rVV10 predicts that SbBr3 [P-1] (at 2 GPa) has a calculated band gap of 1.9 eV. HSE06 predicts that hexagonal Ti2Se [P6_3/mmc] (under biaxial strain of -3.6% in the (0001) plane, other dimensions fixed) (remark: without LO-TO splitting) has a highest zone-center phonon frequency of 374 cm-1. vdW-DF3-opt2 gives cubic Sr3AlO [Pm-3m] (with the lattice vectors of Sr3InO) a calculated band gap of 0.0 eV. PET-OMAD-S (machine-learned potential) predicts that Na2CsNbO4 [I-42m] (-2% biaxial strain in the (001) plane) has an energy relative to the unstrained cell of 3.716 meV/atom and a mean in-plane stress, positive in tension of -1.636 GPa.